Calculated properties

crystal; space group; system; theory; result; experiment
Fr2PdBr4; I4/mmm; -; r²SCAN+rVV10; net magnetic moment μ 0.00 Bohr magnetons per atom; -
RbAu (rubidium auride); Fm-3m; -; r²SCAN; "mass per unit volume 5.57 g/cm3; decomposition energy (negative if stable) 55 meV/atom; cohesive energy E_c 2.33 eV/atom"; RbAu (CsCl type, Pm-3m): density = 6.78 g/cm³
TiLuNaO4; P4/nmm; -; HSE; net magnetic moment μ 0.00 Bohr magnetons per atom; -
Al7Co16Fe9; Fm-3m; -; r²SCAN; net magnetic moment μ 1.41 Bohr magnetons per atom; -
KCoO2; P4/nmm; double counting: following, kelvin: 600; PBEsol+DMFT at 600 K; spectral weight on magnetic ions normalised to the total at the poorer edge of the DMFT energy gap, assigned 0 if there is no gap or a broad band sets it 81 %; -
cubic Pt3Zr; -; -; r²SCAN; compression modulus 242 GPa; -
TcSr2NaH6; Fm-3m; -; r²SCAN; "mass per unit volume 4.17 g/cm3; decomposition energy (negative if stable) -42 meV/atom; cohesive energy E_c 3.03 eV/atom"; -
CdCe2N2Te2; P42/nmc; -; r²SCAN+rVV10; net magnetic moment μ 0.00 Bohr magnetons per atom; -
K3P (potassium phosphide); P63cm; -; HSEsol; "theoretical smallest valence-to-conduction band separation at the same k-point 0.94 eV; mass per unit volume 1.81 g/cm3; decomposition energy (negative if stable) -11 meV/atom"; -
Co2Re3WB3; Amm2; -; r²SCAN; "modulus of rigidity (G) 140.4 GPa; modulus of elasticity in tension 373 GPa"; -
SnBaCs2Te4; I-42m; -; HSE; theoretical smallest valence-to-conduction band separation at the same k-point 2.05 eV; -
Co2RbCsO5; R3; -; r²SCAN; "mass per unit volume 3.63 g/cm3; decomposition energy (negative if stable) 76 meV/atom; cohesive energy E_c 4.13 eV/atom"; -
NbCu2TlS4; Pbcm; -; HSE; theoretical bandgap energy 2.37 eV; -
Be2CaAsP; Pnma; -; HSE; theoretical smallest valence-to-conduction band separation at the same k-point 1.03 eV; -
InAg2Li4; P2/m; -; r²SCAN+rVV10; formation energy from the elements -0.19 eV/atom; -
Ti2Li3Na5S8; C2/c; -; r²SCANh; theoretical bandgap energy 3.31 eV; -
Ir2MoNb (1 0 0); Pmm2; -; r²SCAN; surface formation energy 2.49 J/m^2; -
Ta3N2S2; P63/mmc; -; r²SCAN+rVV10; net magnetic moment μ 0.00 Bohr magnetons per atom; -
PdCuO2; I4122; transition: Néel; r²SCAN linear response; Curie-Weiss temperature from linear response -143 K; -
SnScCuSe3; Ama2; -; r²SCAN; net magnetic moment μ 0.00 Bohr magnetons per atom; -
Ir2Rh3Mn3; Cmmm; -; r²SCAN; V/N 13.7 Å³/atom; -
Hf6B3Te4; R-3m; -; r²SCAN+rVV10; net magnetic moment μ 0.00 Bohr magnetons per atom; -
NiK2Br4; I4/mmm; -; r²SCAN+rVV10; theoretical bandgap energy 1.84 eV; -
KCsTe; F-43m; -; HSE; theoretical smallest valence-to-conduction band separation at the same k-point 2.92 eV; -
RuMn3Y2Ge4; P-4m2; -; r²SCAN; "mass per unit volume 6.88 g/cm3; decomposition energy (negative if stable) -8 meV/atom; cohesive energy E_c 4.61 eV/atom; DOS at E_F 0.31 per eV per atom"; -
Ni3RbO6; P63/mcm; -; r²SCAN+rVV10; formation energy from the elements -1.23 eV/atom; -
Co4Li2O5; I-4m2; -; r²SCAN; V/N 10.5 Å³/atom; -
GaAuTe2; I-42d; start: HSE06; GW (G0W0@HSE06); theoretical bandgap energy 0.37 eV; -
LaBaPS; P4/nmm; -; r²SCAN+rVV10; theoretical bandgap energy 0.46 eV; -
HgLi2Br4; I-4; -; HSEsol; V/N 28.4 Å³/atom; -
Na4SiO4 (tetrasodium orthosilicate); I-4; -; r²SCAN; "mass per unit volume 2.25 g/cm3; decomposition energy (negative if stable) 165 meV/atom; cohesive energy E_c 4.37 eV/atom"; Na4SiO4 (hexagonal): density = 2.5 g/cm³
Li2MnCl4; Imma; -; r²SCAN+U; theoretical smallest valence-to-conduction band separation at the same k-point 4.58 eV; -